Calculated properties

r²SCAN gives Ba₃Ag₄Zn₄ (Immm) an elastic constant C44 of 12.4 GPa, an elastic constant C55 of 8.1 GPa and an elastic constant C66 of 7.9 GPa.